DFT results

compound; space group; system; method; result
AgAu8Sn2; C2/m; [100] axis strained uniaxially by -1%; PBEsol; theoretical energy band gap 0.00 eV
HInS; Pm; [001] axis strained uniaxially by -2%; r2SCAN+D3(BJ); theoretical minimum vertical band gap 2.292 eV
Ga2In3N5; I-4m2; -; HSE06; theoretical minimum vertical band gap 1.115 eV
Al2Ga2N7Sc3; R3m; -; BEEF-vdW; theoretical energy band gap 0.80 eV
vanadium dioxide(R); -; spin spiral with a rotation angle of 90°; LDA; "largest on-site spin moment 0.173 μ_B; energy relative to the ferromagnetically initialized solution 19.17 meV per V atom"
Mg2O5Zn3; Imm2; biaxial ε∥ = -4.5%, (001) plane; MACE-MPA-0 (machine-learned potential); cell volume per atom 11.9 A^3/atom
CuGaPd2; P4/mmm; +1.6% (001) biaxial strain, out-of-plane dimension fixed; PET-OMat-S (machine-learned potential); "elastic strain energy 6.919 meV atom⁻¹; mean in-plane stress σ∥ (positive = tensile) 4.680 GPa"
HgS2Sn; P3m1; -; SCAN; conduction-band effective mass 0.62 m_0